Sc2NiSi (space group Amm2) | r2SCAN | formation energy: -0.68 eV/atom
Fe2CoAl4 (space group I4/mmm) | r2SCAN | formation energy: -0.29 eV/atom
Sr3Zr2O7 (space group Ccce) | r2SCAN | formation energy: -3.47 eV/atom
bcc bismuth | r2SCAN | formation energy: 0.23 eV/atom
MgPd8 (space group I4/mmm) | r2SCAN | formation energy: -0.23 eV/atom
BiScO3 (bismuth scandate) (space group R3c) | HSE06 | formation energy: -2.39 eV/atom
AgIn2AsTe2 (space group I-4m2) | r²SCAN+rVV10 | formation energy: -0.33 eV/atom
HfCr2B2 (space group I4/mmm) | r2SCAN | formation energy: -0.51 eV/atom
LaNiIO6 (space group P312) | r2SCAN | formation energy: -1.60 eV/atom
diopside (calcium magnesium metasilicate) | r2SCAN | formation energy: -3.20 eV/atom [expt.: formation enthalpy -3200.6 kJ/mol (diopside, 298 K, assessed for consistency with phase equilibria)]
Al2SiSe (space group I-42d) | r²SCAN+rVV10 | formation energy: -0.35 eV/atom
Fe8Al (space group R-3) | r2SCAN | formation energy: -0.09 eV/atom
Nb3MoRu (space group Cmcm) | r²SCAN+rVV10 | formation energy: -0.25 eV/atom
Ta5Sn (space group Cmmm) | r2SCAN | formation energy: -0.04 eV/atom
MgZr3Fe8 (space group R3m) | r2SCAN | formation energy: -0.13 eV/atom
YCr2B6 (space group Immm), spin polarisation off | r2SCAN | formation energy: -0.55 eV/atom
NiRhP (space group P4/nmm) | r2SCAN | formation energy: -0.71 eV/atom
TbFeGe2 (space group P2_1/m) | r2SCAN | formation energy: -0.49 eV/atom
Ag3AsO4 (silver(I) arsenate) (space group P-3m1) | r2SCAN | formation energy: -0.74 eV/atom [expt.: Ag3AsO4 (P-43n): formation enthalpy -634.29 kJ/mol (298.15 K)]
Cd3BeTe4 (space group P-43m) | r²SCAN+rVV10 | formation energy: -0.47 eV/atom
Mg3Te2Se (space group Cc) | r²SCAN+rVV10 | formation energy: -1.16 eV/atom
AgGaO2 (space group Pna21) | r2SCAN | formation energy: -1.33 eV/atom
MgAlH5 (space group C2221) | r2SCAN | formation energy: -0.14 eV/atom
Ge3Si (space group P-4m2) | r2SCAN | formation energy: 0.01 eV/atom
LaCuNb2O7 (space group P4/mmm) | r2SCAN | formation energy: -2.80 eV/atom
Sr3ZnAs2O9 (space group P-3m1) | r2SCAN | formation energy: -2.21 eV/atom
Li5Fe3Ti2O10 (space group P1) | r2SCAN | formation energy: -2.35 eV/atom
MgZrO3 (space group R-3) | HSE06 | formation energy: -3.21 eV/atom
Nowotny–Juza lithium zinc phosphide | r2SCAN | formation energy: -0.66 eV/atom
KPF6 (potassium hexafluorophosphate) (space group Fm-3m) | r2SCAN | formation energy: -2.99 eV/atom [expt.: KPF6 (phase not stated): formation enthalpy -2350.6 kJ/mol, or -3.0453 eV/atom]
Ta5Mn4Ru (space group P4/mmm) | r2SCAN | formation energy: -0.19 eV/atom
CdGe2O5 (space group P-1) | r²SCAN+rVV10 | formation energy: -1.77 eV/atom